crystal & symmetry & theory & E$_g$^dir − E$_g$ (DD-r2SCANH) [eV] \\
\hline
AgMg$_2$GaS$_4$ & Pmn2$_1$ & DD-r2SCANH with spin-orbit coupling & 0.00 \\
KNa$_2$BN$_2$ & I4/mmm & DD-r2SCANH & 0.43 \\
Ga2Te3 & Cc & DD-r2SCANH with spin-orbit coupling & 0.21 \\
Ag2InBSe4 & I-4 & DD-r2SCANH with spin-orbit coupling & 0.06 \\